Calculations on conduction-band electrons in lanthanum ditelluride [Pma2] with HSE06 + spin-orbit coupling yield a thermopower S with 1e+18 carriers/cm³ at 300 K of 130 μV/K, a thermopower S with 1e+19 carriers/cm³ at 300 K of 114 μV/K, a thermopower S with 1e+20 carriers/cm³ at 300 K of -84 μV/K and a thermopower S with 1e+21 carriers/cm³ at 300 K of -40 μV/K.

Calculations on positive charge carriers (holes) in bismuth tellurochloride [P6$_3$mc] with HSE06 + spin-orbit coupling yield a thermopower S with 1e+18 carriers/cm³ at 300 K of 396 μV/K, a thermopower S with 1e+19 carriers/cm³ at 300 K of 201 μV/K, a thermopower S with 1e+20 carriers/cm³ at 300 K of 62 μV/K and a thermopower S with 1e+21 carriers/cm³ at 300 K of 35 μV/K.

With HSE06 + spin-orbit coupling, we obtain for conduction-band electrons in Mg$_3$S$_2$Se [Immm] a thermopower S with 1e+18 carriers/cm³ at 300 K of -443 μV/K, a thermopower S with 1e+19 carriers/cm³ at 300 K of -250 μV/K, a thermopower S with 1e+20 carriers/cm³ at 300 K of -91 μV/K and a thermopower S with 1e+21 carriers/cm³ at 300 K of -23 μV/K.

Calculations on conduction-band electrons in O$_8$Ta$_2$Zn$_3$ [C2/c] with HSE06 + spin-orbit coupling yield a thermopower S with 1e+18 carriers/cm³ at 300 K of -478 μV/K, a thermopower S with 1e+19 carriers/cm³ at 300 K of -284 μV/K, a thermopower S with 1e+20 carriers/cm³ at 300 K of -121 μV/K and a thermopower S with 1e+21 carriers/cm³ at 300 K of -64 μV/K.

With HSE06 + spin-orbit coupling, we obtain for conduction-band electrons in anti-Ruddlesden–Popper As$_2$Ba$_4$O [I4/mmm] a thermopower S with 1e+18 carriers/cm³ at 300 K of -347 μV/K, a thermopower S with 1e+19 carriers/cm³ at 300 K of -163 μV/K and a thermopower S with 1e+20 carriers/cm³ at 300 K of -47 μV/K.

With r2SCAN + spin-orbit coupling, we obtain for positive charge carriers (holes) in O$_6$SbScZn$_2$ [R3] a thermopower S with 1e+18 carriers/cm³ at 300 K of 755 μV/K, a thermopower S with 1e+19 carriers/cm³ at 300 K of 557 μV/K, a thermopower S with 1e+20 carriers/cm³ at 300 K of 360 μV/K and a thermopower S with 1e+21 carriers/cm³ at 300 K of 170 μV/K.

With r2SCAN + spin-orbit coupling, we obtain for conduction-band electrons in FLa$_3$N$_4$Si [Pnma] a thermopower S with 1e+18 carriers/cm³ at 300 K of -548 μV/K, a thermopower S with 1e+19 carriers/cm³ at 300 K of -351 μV/K, a thermopower S with 1e+20 carriers/cm³ at 300 K of -168 μV/K and a thermopower S with 1e+21 carriers/cm³ at 300 K of -49 μV/K.

Calculations on conduction-band electrons in CClLa$_2$N$_3$ [Cmmm] with r2SCAN + spin-orbit coupling yield a thermopower S with 1e+18 carriers/cm³ at 300 K of -500 μV/K, a thermopower S with 1e+19 carriers/cm³ at 300 K of -305 μV/K, a thermopower S with 1e+20 carriers/cm³ at 300 K of -135 μV/K and a thermopower S with 1e+21 carriers/cm³ at 300 K of -60 μV/K.

Calculations on electrons in Ag2MgSiS4 [I-42m] with r2SCAN + spin-orbit coupling yield a thermopower S with 1e+18 carriers/cm³ at 300 K of -320 μV/K, a thermopower S with 1e+19 carriers/cm³ at 300 K of -141 μV/K and a thermopower S with 1e+20 carriers/cm³ at 300 K of -38 μV/K.

With r2SCAN + spin-orbit coupling, we obtain for electrons in BiGeF7 [P21] a thermopower S with 1e+18 carriers/cm³ at 300 K of -518 μV/K, a thermopower S with 1e+19 carriers/cm³ at 300 K of -323 μV/K, a thermopower S with 1e+20 carriers/cm³ at 300 K of -148 μV/K and a thermopower S with 1e+21 carriers/cm³ at 300 K of -63 μV/K.

With r2SCAN + spin-orbit coupling, we obtain for conduction-band electrons in strontium stannate [R$\bar{3}$c] a thermopower S with 1e+18 carriers/cm³ at 300 K of -357 μV/K, a thermopower S with 1e+19 carriers/cm³ at 300 K of -171 μV/K and a thermopower S with 1e+20 carriers/cm³ at 300 K of -49 μV/K.

With HSE06 + spin-orbit coupling, we obtain for electrons in La2Ti2O7 [C2/m] a thermopower S with 1e+18 carriers/cm³ at 300 K of -689 μV/K, a thermopower S with 1e+19 carriers/cm³ at 300 K of -491 μV/K, a thermopower S with 1e+20 carriers/cm³ at 300 K of -294 μV/K and a thermopower S with 1e+21 carriers/cm³ at 300 K of -114 μV/K.

Calculations on positive charge carriers (holes) in RhSiTa [Pnma] with HSE06 + spin-orbit coupling yield a thermopower S with 1e+18 carriers/cm³ at 300 K of 9 μV/K, a thermopower S with 1e+19 carriers/cm³ at 300 K of 9 μV/K, a thermopower S with 1e+20 carriers/cm³ at 300 K of 10 μV/K and a thermopower S with 1e+21 carriers/cm³ at 300 K of 8 μV/K.

With r2SCAN + spin-orbit coupling, we obtain for positive charge carriers (holes) in Bi$_3$O$_6$Sc [R$\bar{3}$] a thermopower S with 1e+18 carriers/cm³ at 300 K of 642 μV/K, a thermopower S with 1e+19 carriers/cm³ at 300 K of 445 μV/K, a thermopower S with 1e+20 carriers/cm³ at 300 K of 251 μV/K and a thermopower S with 1e+21 carriers/cm³ at 300 K of 83 μV/K.

With HSE06 + spin-orbit coupling, we obtain for positive charge carriers (holes) in AlCY [Cmcm] a thermopower S with 1e+18 carriers/cm³ at 300 K of -9 μV/K, a thermopower S with 1e+19 carriers/cm³ at 300 K of -9 μV/K, a thermopower S with 1e+20 carriers/cm³ at 300 K of -10 μV/K and a thermopower S with 1e+21 carriers/cm³ at 300 K of 4 μV/K.

Calculations on conduction-band electrons in BCa$_2$ClN$_2$ [Pnma] with HSE06 + spin-orbit coupling yield a thermopower S with 1e+18 carriers/cm³ at 300 K of -386 μV/K, a thermopower S with 1e+19 carriers/cm³ at 300 K of -197 μV/K and a thermopower S with 1e+20 carriers/cm³ at 300 K of -61 μV/K.

With r2SCAN + spin-orbit coupling, we obtain for conduction-band electrons in BiMgO$_3$ [P2$_1$/c] a thermopower S with 1e+18 carriers/cm³ at 300 K of -510 μV/K, a thermopower S with 1e+19 carriers/cm³ at 300 K of -316 μV/K, a thermopower S with 1e+20 carriers/cm³ at 300 K of -152 μV/K and a thermopower S with 1e+21 carriers/cm³ at 300 K of -86 μV/K.

With r2SCAN + spin-orbit coupling, we obtain for positive charge carriers (holes) in K$_3$NaO$_8$W$_2$ [C2/c] (remark: The holes are so heavy that they may hop rather than move in bands, which the calculation assumes) a thermopower S with 1e+18 carriers/cm³ at 300 K of 828 μV/K, a thermopower S with 1e+19 carriers/cm³ at 300 K of 629 μV/K, a thermopower S with 1e+20 carriers/cm³ at 300 K of 431 μV/K and a thermopower S with 1e+21 carriers/cm³ at 300 K of 231 μV/K.

Calculations on positive charge carriers (holes) in Al$_6$MoO$_{16}$Sr$_4$ [I$\bar{4}$m2] with HSE06 + spin-orbit coupling yield a thermopower S with 1e+18 carriers/cm³ at 300 K of 568 μV/K, a thermopower S with 1e+19 carriers/cm³ at 300 K of 370 μV/K, a thermopower S with 1e+20 carriers/cm³ at 300 K of 184 μV/K and a thermopower S with 1e+21 carriers/cm³ at 300 K of 56 μV/K.

With r2SCAN + spin-orbit coupling, we obtain for conduction-band electrons in dysprosium arsenide [Fm$\bar{3}$m] (remark: The undoped crystal's own electrons and holes change the coefficient by 10 μV/K or more up to 10²⁰ per cm³ at 300 K, up to 10²¹ at 600 K and up to 10²¹ at 900 K, and the second set's often at heavier doping and lower temperature too. Those values hang on the overlap, and on giving electrons and holes the same relaxation time. r2SCAN can close a real gap. In the DFT code and without spin-orbit coupling, HSE06 gives these bands no gap) a thermopower S with 1e+18 carriers/cm³ at 300 K of -7 μV/K, a thermopower S with 1e+19 carriers/cm³ at 300 K of -7 μV/K, a thermopower S with 1e+20 carriers/cm³ at 300 K of -9 μV/K and a thermopower S with 1e+21 carriers/cm³ at 300 K of -12 μV/K.

Calculations on conduction-band electrons in Cd$_4$F$_6$O [P4$_2$/nmc] with HSE06 + spin-orbit coupling yield a thermopower S with 1e+18 carriers/cm³ at 300 K of -371 μV/K, a thermopower S with 1e+19 carriers/cm³ at 300 K of -184 μV/K and a thermopower S with 1e+20 carriers/cm³ at 300 K of -54 μV/K.

Calculations on conduction-band electrons in NiPt$_2$Se$_6$ [C2/m] with HSE06 + spin-orbit coupling yield a thermopower S with 1e+18 carriers/cm³ at 300 K of -190 μV/K, a thermopower S with 1e+19 carriers/cm³ at 300 K of -302 μV/K, a thermopower S with 1e+20 carriers/cm³ at 300 K of -186 μV/K and a thermopower S with 1e+21 carriers/cm³ at 300 K of -58 μV/K.

Calculations on conduction-band electrons in Ga$_2$HgSe$_2$ [R$\bar{3}$m] with r2SCAN + spin-orbit coupling yield a thermopower S with 1e+18 carriers/cm³ at 300 K of -461 μV/K, a thermopower S with 1e+19 carriers/cm³ at 300 K of -268 μV/K, a thermopower S with 1e+20 carriers/cm³ at 300 K of -108 μV/K and a thermopower S with 1e+21 carriers/cm³ at 300 K of -39 μV/K.

Calculations on conduction-band electrons in As$_2$GaIn [I$\bar{4}$2d] with HSE06 + spin-orbit coupling yield a thermopower S with 1e+18 carriers/cm³ at 300 K of -130 μV/K and a thermopower S with 1e+19 carriers/cm³ at 300 K of -39 μV/K.